According to SCAN, a neutral Pt antisite on the Al site (PtAl) (next to 6 Al, 3 Cu and 1 Pt) in Pt$_{2}$CuAl$_{6}$ (space group P$\bar{3}$m1) (36-atom supercell) has a N(E) within ~0.4 eV of E$_{F}$ of 0.345 states/eV per atom.
According to DFT (PBE), Hf substituting for Nb (HfNb) (6-fold site) in Nb$_{3}$B$_{2}$ (space group P4/mbm) (on 1 of 18 sublattice sites) has a N(E) within ~0.4 eV of E$_{F}$ of 0.352 states/eV per atom.
At the r2SCAN meta-GGA level, Co$_{3}$NiSi$_{8}$ (space group I4/mmm) shows a N(E) within ~0.4 eV of E$_{F}$ of 0.236 states/eV per atom.
According to optB86b-vdW, a neutral C interstitial in PtCuAl4 (space group R-3m) (24-atom cell) has a N(E) within ~0.4 eV of E$_{F}$ of 0.312 states/eV per atom.
At the DFT (PBE) level, a neutral Ta antisite on the W site (TaW) (site 1 of 2) in TaW$_{2}$MoSe$_{8}$ (space group Pmm2) (24-atom supercell) shows a N(E) within ~0.4 eV of E$_{F}$ of 0.300 states/eV per atom.
At the DFT (PBE) level, N substituting for C (N$_{\mathrm{C}}$) in V$_{2}$CSi (space group R$\bar{3}$m) (25% N doping) shows a N(E) within ~0.4 eV of E$_{F}$ of 0.932 states/eV per atom.
At the DFT (PBEsol) level, Cu substituting for Co (CuCo) in CoNiSi$_{4}$ (space group Pmmn) (on 1 of 4 sublattice sites) shows a N(E) within ~0.4 eV of E$_{F}$ of 0.202 states/eV per atom.
At the PBE+U level, TiW2NbO8 (space group Pmmm) shows a N(E) within ~0.4 eV of E$_{F}$ of 0.473 states/eV per atom.
According to PBE+D3(BJ), WMoTe4 (space group P21/m) has a N(E) within ~0.4 eV of E$_{F}$ of 0.334 states/eV per atom.
At the DFT (PBEsol) level, Co substituting for Ru (CoRu) in Ru$_{2}$Ni (space group P$\bar{3}$m1) (12.5% Co doping) shows a N(E) within ~0.4 eV of E$_{F}$ of 1.317 states/eV per atom.
At the LAK level, V$_{3}$MoO$_{8}$ (space group Immm) shows a N(E) within ~0.4 eV of E$_{F}$ of 0.332 states/eV per atom, a near-E$_{F}$ spin polarization of 94.64 % and a highest spin magnetic moment among all atomic sites of 1.414 μ_B.
At the r2SCAN meta-GGA level, a neutral S vacancy in Zr2CS MAX phase (space group P63/mmc) (32-atom cell) (remark: doubtful) shows a N(E) within ~0.4 eV of E$_{F}$ of 0.254 states/eV per atom.
At the DFT (PBE) level, Y$_{3}$Hf$_{3}$CoHg$_{2}$ (space group Amm2) shows a N(E) within ~0.4 eV of E$_{F}$ of 1.131 states/eV per atom.
At the DFT (PBE) level, a neutral Mo vacancy in Ti3MoAl2N2 (space group P3m1) (32-atom cell) shows a N(E) within ~0.4 eV of E$_{F}$ of 0.500 states/eV per atom.
According to rev-vdW-DF2, La substituting for Th (LaTh) in ThSc$_{3}$As$_{4}$ (space group Pm$\bar{3}$m) (on 1 of 4 sublattice sites) has a N(E) within ~0.4 eV of E$_{F}$ of 0.276 states/eV per atom.
At the DFT (PBEsol) level, Zr$_{6}$C$_{5}$N (space group P$\bar{3}$m1) shows a N(E) within ~0.4 eV of E$_{F}$ of 0.181 states/eV per atom.
At the DFT-LDA level, YTaSe5S (space group Pm) shows a N(E) within ~0.4 eV of E$_{F}$ of 0.249 states/eV per atom.
According to r2SCAN meta-GGA, ZrTiAl$_{2}$Sb$_{2}$ (space group F222) has a N(E) within ~0.4 eV of E$_{F}$ of 0.425 states/eV per atom.
According to DFT (PBEsol), neutral interstitial Si (Si$_{\mathrm{i}}$) in Ge$_{2}$SiC (space group P3m1) (36-atom supercell) has a N(E) within ~0.4 eV of E$_{F}$ of 0.218 states/eV per atom.
According to DFT (PBEsol), neutral interstitial P (P$_{\mathrm{i}}$) in WP (space group P$\bar{6}$m2) (36-atom supercell) has a N(E) within ~0.4 eV of E$_{F}$ of 0.410 states/eV per atom.
At the AM05 level, Pt$_{3}$Cd (space group Pm$\bar{3}$m) shows a N(E) within ~0.4 eV of E$_{F}$ of 0.821 states/eV per atom.
According to DFT-LDA, Ge substituting for Sb in Mg4InSb (space group R-3m) (1 in 4) has a N(E) within ~0.4 eV of E$_{F}$ of 0.193 states/eV per atom.
According to DFT (PBE), a neutral H interstitial in TaGe2 (space group P3212) (27-atom cell) has a N(E) within ~0.4 eV of E$_{F}$ of 0.326 states/eV per atom.
According to DFT (PBE), Co substituting for Ru (CoRu) in RuNiAl$_{2}$ (space group P4/mmm) (on 1 of 8 sublattice sites) has a N(E) within ~0.4 eV of E$_{F}$ of 0.356 states/eV per atom.
At the DFT (PBE) level, Hf$_{2}$ZrTiNb$_{2}$N$_{6}$ (space group C2) shows a N(E) within ~0.4 eV of E$_{F}$ of 0.358 states/eV per atom.
According to r2SCAN meta-GGA, B substituting for C (BC) in Ta$_{3}$AlC$_{2}$ MAX phase (on 1 of 16 sublattice sites) has a N(E) within ~0.4 eV of E$_{F}$ of 0.210 states/eV per atom.
According to DFT (PBEsol), Pd substituting for Ni (PdNi) in FePtNi$_{2}$ (space group Cmmm) (6.25% Pd doping) has a N(E) within ~0.4 eV of E$_{F}$ of 1.015 states/eV per atom, a near-E$_{F}$ spin polarization of -53.11 %, a net spin magnetisation per cell of 36.03 μ_B and a highest spin magnetic moment among all atomic sites of 2.944 μ_B.
At the DFT (PBEsol) level, a neutral vacancy on the C sublattice (VC) in anti-CdI2-type Ta$_{2}$C (27-atom supercell) shows a N(E) within ~0.4 eV of E$_{F}$ of 0.408 states/eV per atom.
At the optB88-vdW level, Cd$_{3}$Sb$_{2}$P$_{4}$ (space group P$\bar{4}$3m) shows a N(E) within ~0.4 eV of E$_{F}$ of 0.235 states/eV per atom and a largest normal-mode wavenumber at the simulation cell's Brillouin-zone center of 256.6 cm⁻¹.
According to MS2, Ge substituting for Al (GeAl) (next to 6 Al and 6 Ti) in Ti$_{2}$RuAl$_{3}$ (space group I$\bar{4}$m2) (16.7% Ge doping) has a N(E) within ~0.4 eV of E$_{F}$ of 0.519 states/eV per atom.
At the r2SCAN meta-GGA level, MnP-type CrP (space group Pnma) shows a N(E) within ~0.4 eV of E$_{F}$ of 0.795 states/eV per atom.
According to DFT (PBEsol), a sheet of TaMoS4 has a N(E) within ~0.4 eV of E$_{F}$ of 0.430 states/eV per atom and a largest normal-mode wavenumber at the simulation cell's Brillouin-zone center of 410.3 cm⁻¹.